Calculated properties

With LDA on r2SCAN+rVV10 geometries, we obtain for the short-circuited TiN(111)/Pca2_1-ZrO2(001)/TiN(111) heterostructure with each electrode terminated by its Ti plane (8 cation planes thick, rock-salt TiN strained to fit the film, abrupt single-domain model, polarization counted from cubic fluorite, with 1/2 O removed and 1/2 F added for each outermost cation at its top interface) (remark: not checked against measurements; a band edge is near the Fermi level in r2SCAN+rVV10, so carriers may spill into the film; electrons in the film probably pin an interface's barrier; such voltages were far off in lab checks, mostly with the wrong sign) a built-in voltage V_bi (top minus bottom electron barrier, D = 0) of 0.12 V.
Calculations on Mg migration by the vacancy mechanism in ZrB2 (P6/mmm) (on Zr's site, paired with a vacancy of Zr) with DFT (r2SCAN) yield a Bader atomic charge of magnesium in the transition-state configuration of 1.64 e, a m_Mg at the TS of 0 μ_B, a defect relaxation volume in the saddle-point configuration of 0.2 Å³, a d_min(Mg-B) at the TS of 2.38 Å and a d_min(Mg-Zr) at the TS of 2.68 Å.
Calculations on diffusion of the interstitial H along the coincidence interface of NiAl(110) with Ta-terminated WC-type TaN(0001) (matched at 13:20 surface cells, rotated by 16.1°, TaN strained by 1.5% and -0.6%) with DFT-PBEsol (remark: the same calculation in r2SCAN missed its lab check; an idealized interface) yield a defect segregation energy with respect to bulk NiAl (negative = bound) of -0.82 eV.
With DFT-PBEsol, we obtain for Pca2₁ Hf0.5Zr0.5O2 with Mg on 6.25% and Nb on 12.5% of the cation sites (zero pressure, single Hf13Zr13Nb4Mg2O64 SQS realization, uniform (no nucleation or domain walls) switching via Pbcm with through-plane O displacement past the cations) (remark: not checked against measurements) a ΔE_sw (switching barrier) of 146.2 meV per formula unit, a ΔE between final and initial polarization states, E_final − E_initial, with dopants kept on their original sites of 4.3 meV per formula unit and a P_sp (half the switching charge along c) of 68.8 μC cm⁻².
With RPBE//rev-vdW-DF2, we obtain for the H-transfer step from adsorbed CH3N(CH)CH2 to the Pt(111) surface, CH3N(CH)CH2* → CH3N(CH)CH* + H* a forward barrier E_a,fwd, referenced to the adsorbed reactant of 0.90 eV.
With DFT (r2SCAN), we obtain for polar orthorhombic (Pca21) HfO2 with Y on 3.12% of the cation sites and V on 3.12% of the cation sites (stress-free, one quasi-random Hf30YVO64 cell) (remark: not checked against measurements) an ε_∞ (mean) of 4.80.
With CCSD(T) with measured sublimation enthalpies and rev-vdW-DF2's formation energy of the solid, we obtain for the reaction MoI4(g) + 12 SiHCl3(g) → MoSi2(s) + 6 SiCl4(g) + 4 SiCl3I(g) + 6 H2(g) an enthalpy change of the reaction at 298 K of -3.83 eV.
With RPBE on r2SCAN geometries, we obtain for the recoil ejection of Sr from the surface of bare tetragonal SrTiO3(001), SrO-ended (kick along the outward normal to the Sr atom, which has 8 Sr-O bonds to the surface and lies 0.19 Å below the highest atom, 1.21 nm² cell at 0 K) (remark: not checked against measurements) an energy to remove a neutral Sr atom to infinity without relaxation of 9.10 eV.
Calculations on the Zn–vacancy complex (Zn_{Al}–Vac_{N}) in AlN (charge +1, spin 1/2, about Cs symmetry, nucleus: Al with 3 N at 1.82 to 1.83 Å, 3.53 Å from the atom with the most spin) with hybrid DFT (HSE06) (remark: the isotropic part lacks core polarization) yield an aluminum-27 A-tensor principal value closest to zero of -7.39 MHz, an intermediate-magnitude principal value of the ²⁷Al hyperfine tensor of -7.43 MHz and a largest-magnitude principal component of A(²⁷Al) of 8.55 MHz.
Calculations on a V atom (in ClOV; bonded to O and Cl, and to 2 O of the surface) of the adsorbed product of the step O-VOCl2* + H → O-VOCl* + HCl (earlier: VOCl3 binds at O-H and loses Cl as HCl) on (101) surface of α-cristobalite SiO2 with a single-silanol density of 4.9 nm⁻² (adsorbate coverage of 0.61 per nm²) with PBEsol ΔSCF on r2SCAN+rVV10 geometries (remark: not checked against measurements; the product may have lower forms; less sure, as electrons probably drifted into a level that the hole pulls down; about the mean of a spin-split line; less sure for a transition metal in a compound) yield an E_B(V 2p3/2) − E_B(V 2p3/2 of gaseous VOCl3, site bonded to O and 3 Cl) of -2.12 eV.
With ωB97M-V/SMD//B3LYP-D4 with no outer waters and a literature proton hydration energy, we obtain for the acid dissociation [Ba(OH)(H2O)7]⁺ ⇌ [Ba(OH)2(H2O)6] + H⁺ in water (remark: this method missed its lab check; the method's mean absolute error on like measurements is 4.1 log units) an ionisation constant pKa at 25 °C of 16.3 and a standard molar Gibbs energy of reaction at 25 °C of 92.8 kJ/mol.
Calculations on an unsupported ultrathin film of rutile-phase GeO2 (P42/mnm) consisting of 4 cation planes parallel to (110) (2×1 cell, 1 × (O → 2 F) on each face, 36 Å² cell) with r2SCAN+rVV10 (remark: not checked against measurements) yield an average surface M–O_3c bond length of 1.90 Å and an average q_Bader of surface O bound to 3 cations of -1.27 e.
Calculations on a C atom (bonded to 3 H and Pt; C-Pt 1.99 Å) of intact adsorbed Pt(MeCp)Me3 on clean (0001) surface of β-Si3N4 (adsorbate coverage of 0.67 per nm²) with r2SCAN+rVV10 (remark: the surface is metastable, as it has a lower form; partly dissociated, with a bond stretched by over 18%; at best metastable, as a reacted form is lower) yield a distance from C to its nearest bonded H neighbour of 1.09 Å, a max. C-H bond distance of 1.11 Å and a height above the topmost non-hydrogen atom of the adsorbate-free surface of 1.6 Å.
With HSE06 on r2SCAN geometries, we obtain for a Ga atom (bonded to 5 O; 3.33 Å from the defect) at an O vacancy holding one H (charge +1; as H on metal; the missing O was bonded to 3 In; nearest metals In at 2.2 Å, In at 2.5 Å, In at 2.6 Å, In at 2.8 Å and Ga at 3.0 Å) in amorphous indium-gallium oxide (3:1 In:Ga) (remark: such values missed their lab check; a learned potential made the glass) a gallium-71 quadrupolar coupling C_Q of 23.0 MHz.
With DFT (r2SCAN), we obtain for La at a substitutional site in hexagonal Re (#194) (remark: not checked against measurements; may not be converged with the cell's size) a heat of solution of La from bulk lanthanum of 4.09 eV.
With PBE0-D3(BJ) on r2SCAN+rVV10 geometries, we obtain for the reaction Zn-O + NH3 → Zn-NH2 + H-O of one molecule with one Zn-O bond in InGaZnO4 with an amorphous structure (at one 1.97 Å bond picked for a low transition state, with the attacked Zn bonded to 5 O, and the leaving O to 2 Zn, 1 Ga and 1 In at angles of 91°, 104° and 148° to the bond) (remark: a learned potential made the glass) a theoretical E_g(Γ) before the molecule arrives of 3.34 eV and a theoretical Γ–Γ gap of the periodic cell at the reactant-complex geometry of 3.34 eV.